Computed values

La2Sn3Bi3 (space group Pmmm) | r2SCAN+rVV10 | ratio of absorption cross-section to particle volume for a small sphere suspended in water at wavelengths of 400 to 700 nm 14 μm²/μm³ | ratio of absorption cross-section to particle volume for a small sphere suspended in water at wavelengths of 700 to 1350 nm 3.5 μm²/μm³